When an O atom (bonded to 1 In, 1 Ga and 2 Zn; 2.76 Å from the defect) at interstitial H (charge -1; as H on metal; nearest metals Zn at 1.8 Å, Ga at 1.8 Å, In at 2.1 Å, In at 2.7 Å and Zn at 3.1 Å) in amorphous InGaZnO4 is calculated with LAK on r2SCAN geometries (remark: such values missed their lab check; a learned potential made the glass; usually not the lowest form at this charge), the quadrupole coupling C_Q of ¹⁷O is -3.12 MHz.